DFT results

crystal  space group  case  method  remark  result
K2TaNbO6  P4mm  -2% biaxial strain in the (001) plane  revPBE  doubtful  electron effective mass m* 0.43 m_e
In3B5N8  P3m1  -  LDA  -  electronic density of states near the Fermi level (within about 0.4 eV) 0.254 states/eV per atom
KH₂PO₃S  Cm  under biaxial strain of +0.5% in the (010) plane  PBEsol  -  electron effective mass m* 0.45 m_e
La2Co3  Cmce  +1% biaxial strain in the (001) plane  PBEsol  -  electronic density of states near the Fermi level (within about 0.2 eV) 0.967 states/eV per atom; spin polarization near EF -30.47 %; energy difference ΔE with respect to the unstrained lattice 0.369 meV/atom; mean in-plane normal stress in the tension-positive convention 0.381 GPa
antiperovskite PbCa₃O  Pm3̄m  -  SevenNet-l3i5 (machine-learned potential)  -  bulk elastic modulus 61 GPa
Hf₂LaKO₆  Amm2  -  PBEsol  -  lowest optical-branch frequency at the BZ center (negative for an imaginary mode) -27.16 1/cm
Co2PF  R-3m  at 2 GPa  LDA  -  electronic density of states near the Fermi level (within about 0.2 eV) 0.680 states/eV per atom; mean Fermi speed 2.739 10⁵ m/s
GaFe₃C  Pm3̄m  -  MACE-MPA-0 (machine-learned potential)  -  enthalpy of formation -0.07 eV/atom
Ga₅InAs₂N₈  P4̄2m  -  PBEsol  -  enthalpy of formation -0.01 eV/atom
Ge₂BiSb₃Se₈  Cm  -  rev-vdW-DF2  -  mass density 6.303 g/cm^3; mean nearest-neighbor separation 2.684 Å; lattice constant a 25.76 Å; cell parameter along the b axis 4.011 Å; c lattice constant 6.911 Å; lattice parameter β (conventional cell) 94.50 deg
VTi  Cmmm  -  SevenNet-l3i5 (machine-learned potential)  -  enthalpy of formation 0.09 eV/atom
In₃Mn₃Li₄O₁₂  F222  -  PBE+U  -  enthalpy of formation -1.99 eV/atom
Sn₅GeSi₁₀  P2  under biaxial strain of +1% in the (100) plane  PET-MAD-S 1.6 (machine-learned potential)  -  energy difference ΔE with respect to the unstrained lattice 1.655 meV/atom; mean in-plane normal stress in the tension-positive convention 1.050 GPa
Pt₄SiGe₃  Pm  under biaxial strain of +1% in the (001) plane  PBEsol  -  electronic density of states near the Fermi level (within about 0.2 eV) 0.246 states/eV per atom; energy difference ΔE with respect to the unstrained lattice 2.265 meV/atom; mean in-plane normal stress in the tension-positive convention 2.328 GPa
Mo₄SSe₇  P3m1  under biaxial strain of -1% in the (0001) plane  r²SCAN+D3(BJ)  -  average volume per atom 19.8 A^3/atom
MoSe2  -  sheet, -1% biaxial strain in its plane  r2SCAN  -  theoretical VBM–CBM gap 1.63 eV
MoWS₄  P6̄m2  -  PBE+D3(BJ)  without LO-TO splitting  highest-frequency Γ mode without LO–TO splitting 468 1/cm
Hf₂ZrSr₃O₉  P4/mmm  under biaxial strain of -0.75% in the (110) plane  r2SCAN  -  strain perpendicular to the (110) plane 0.527 %
Pb3HfZrTiO9  P3m1  -1% biaxial strain in the (0001) plane  PBEsol  -  average volume per atom 13.4 A^3/atom
Re₂O₄Cl₅  P1  -  r²SCAN+rVV10  -  net magnetic moment μ 0.09 μB per atom
bismuth scandate  Pm3̄m  -  LDA  doubtful: it includes the strain energy of another functional's geometry  enthalpy of formation -2.37 eV/atom
Al₄Ba  I4/mmm  under uniaxial strain of +1.5% in the [001] direction  r2SCAN  -  mean lateral strain ε_lat -0.406 %
Ge7Si  P3m1  -  GFN1-xTB (tight binding)  -  average volume per atom 24.0 A^3/atom
ZrHfMg₂O₆  P4/mmm  -  PBE  doubtful: the cell isn't fully relaxed  average volume per atom 13.6 A^3/atom